Calculated properties

Within transition-state theory on r2SCAN+rVV10 (no better than guessing on published processes), the initial uptake of MoOCl4 after the inhibitor butanal (100 Pa; a layer with a one-molecule gap in each cell wherever it stays) on bare Mo(110) as against amorphous SiO2 with 4.1 × 10¹⁴ OH/cm² (P_prec = 10 Pa) (remark: this method missed its lab check on sticking probabilities; first steps on ideal surfaces, not a film's selectivity; one patch of a glass that a learned potential made; the slab has a lower form; this approach missed its lab check on selectivity; uptake on Mo(110) is rough) is found to have a log10 uptake rate on Mo(110) minus log10 uptake rate on SiO2 at 250 °C of 1.2 and a log10 uptake rate on Mo(110) minus log10 uptake rate on SiO2 at 400 °C of 1.8.